compound, case, method, remark, "ΔE_pass relative to F2 molecules, EF at mid-gap of a-InGaZnO4 (negative = exothermic) [eV]", "reaction energy of passivation by HF with release of 1/2 H2, Fermi level at midgap of amorphous InGaZnO4 (negative = exothermic) [eV]"
"missing O atom with F added, near the boundary of amorphous Al2O3 on amorphous InGaZnO4", 1.5 Å into the amorphous InGaZnO4 from interface 1, DFT-r2SCAN, one site in one model; a nearby site is lower; a lower state of another sort isn't counted; a lower structure may be missing; not checked against measurements, -4.02, -1.20
an O vacancy with added F near the interface of amorphous SiO2 on amorphous InGaZnO4, 2.2 Å into the amorphous InGaZnO4 from interface 2, DFT-HSE06, one site in one model; the defect moves or rebonds away from this site; an unsure charge correction; a lower structure may be missing; not checked against measurements, -2.60, 0.31